RbNiCl3 (rubidium nickel trichloride) in P63/mmc by PBEsol+DMFT at 600 K, paramagnetic => maximum DMFT instantaneous local moment √⟨m_z²⟩ 1.90 μB, largest long-lived local moment along one axis in paramagnetic DMFT 1.9 μB, theoretical energy gap of the paramagnetic state from dynamical mean-field theory 4.5 eV
LiMn2F5 in Cmcm by PBEsol+DMFT at 600 K, paramagnetic => maximum DMFT instantaneous local moment √⟨m_z²⟩ 4.93 μB, largest long-lived local moment along one axis in paramagnetic DMFT 4.9 μB, theoretical energy gap of the paramagnetic state from dynamical mean-field theory 6.4 eV
CrBO3 in R-3c by PBEsol+DMFT at 600 K, paramagnetic => maximum DMFT instantaneous local moment √⟨m_z²⟩ 3.10 μB, largest long-lived local moment along one axis in paramagnetic DMFT 3.0 μB, theoretical energy gap of the paramagnetic state from dynamical mean-field theory 2.7 eV
BaCo3V2O8(OH)2 in R-3m by PBEsol+DMFT at 600 K, paramagnetic => maximum DMFT instantaneous local moment √⟨m_z²⟩ 2.87 μB, largest long-lived local moment along one axis in paramagnetic DMFT 2.8 μB, theoretical energy gap of the paramagnetic state from dynamical mean-field theory 2.5 eV
Li2NiW2O8 in P-1 by PBEsol+DMFT at 600 K, paramagnetic => maximum DMFT instantaneous local moment √⟨m_z²⟩ 1.90 μB, largest long-lived local moment along one axis in paramagnetic DMFT 1.9 μB, theoretical energy gap of the paramagnetic state from dynamical mean-field theory 3.5 eV
LiMn3CrO8 in R3m by PBEsol+DMFT at 600 K, paramagnetic => maximum DMFT instantaneous local moment √⟨m_z²⟩ 3.15 μB, largest long-lived local moment along one axis in paramagnetic DMFT 3.0 μB, theoretical energy gap of the paramagnetic state from dynamical mean-field theory 2.2 eV